Computed values

Calculations on NiVF4 (space group #65) with LDA+U yield a spin-spiral rotation angle per unit length (generalized Bloch theorem) of 0 ° per nm.